Simulation summary

PBEsol predicts that Zr₂AuAg intermetallic (P4/mmm) has a density of states N(E) averaged over approximately E_F ± 0.2 eV of 1.075 states/eV per atom, an average Fermi velocity of 4.554 10⁵ m/s, a VRH shear modulus G of 36.16 GPa, a Young's modulus (Voigt–Reuss–Hill average) of 98.99 GPa, a c11 of 137.7 GPa and a c12 of 106.2 GPa.
HISS+SOC predicts that an ultrathin sheet of molybdenum vanadium telluride (MoVTe₄) (Cm) (3 layers thick) has a density of states N(E) averaged over approximately E_F ± 0.2 eV of 0.317 states/eV per atom.
r2SCAN predicts that a Fe(Ti) center in titanium sulfide (TiS₂) (I4₁/amd) (1/8 substitution) has a total spin magnetic moment of the cell of 2.024 Bohr magnetons and a maximum atom-resolved spin moment of 2.129 Bohr magnetons.
PBEsol predicts that a Re(Al) center in Heusler TiCo₂Al (1/8 substitution) has a lattice parameter a of 5.786 Å, a doped-site bond distance d_avg, averaged over the 8 nearest neighbours of 2.498 Å and a per-atom volume change ΔV/V_0 of 1.278 %.
HISS gives the (010) face of niobium platinum silicide (NbPtSi) (Pnma) (thickness t = 3.8 Å) an E_vac − E_F of 4.51 eV.
r²SCAN+rVV10+SOC gives the (0001) surface of Ti6Bi2N (P-3m1) (4.8 Å film) a surface energy σ of 1.66 J/m2.
optB88-vdW gives titanium arsenide (Ti₂As) (I4/mmm) a density of states N(E) averaged over approximately E_F ± 0.2 eV of 0.732 states/eV per atom.
r2SCAN predicts that a neutral Co vacancy in CrCo4 (C2/m) (30-atom cell, Co-rich) (remark: doubtful: the cells may be in different spin or electronic states, so their differences needn't come from the stated change) has an energy of formation of 2.11 eV.
r²SCAN+D4 predicts that In₂PSb (Ima2) has a calculated HOMO-LUMO gap of 0.000 eV.
PBEsol gives a neutral Ga vacancy (site 7 of 8) in Ga8PAs4Sb3 (R3m) (48-atom cell, from the pure elements) (remark: doubtful) an energy of formation of 3.30 eV.
HSE06 predicts that Ga₂Sn₂Bi intermetallic (P4/mbm) has a density of states N(E) averaged over approximately E_F ± 0.2 eV of 0.441 states/eV per atom.
HSE06 predicts that the (010) face of CdZn₃Se₂Te₂ (Cm) (thickness t = 10.5 Å) has a calculated smallest valence-to-conduction band gap at the same k-point of 2.407 eV.
r2SCAN gives ZrNbMn₂ intermetallic (Fm3̄m) a density of states N(E) averaged over approximately E_F ± 0.4 eV of 0.726 states/eV per atom, a spin polarization near the Fermi level of -51.36 % and a maximum atom-resolved spin moment of 0.659 Bohr magnetons.
r2SCAN gives the (100) surface of Sc5Co (C2/m) (15.2 Å film) a surface energy σ of 1.16 J/m2.
GFN1-xTB (tight binding) gives niobium tungsten molybdenum selenide (Nb₂WMoSe₈) (P3m1) (remark: doubtful: it relaxed to a cell whose proportions differ from the given one's by over 8%) a density of states N(E) averaged over approximately E_F ± 0.4 eV of 0.570 states/eV per atom.
r²SCAN+rVV10 predicts that a W(Nb) center in 2H-NbSe₂ (1/8 substitution) has a substitution energy of 1.15 eV.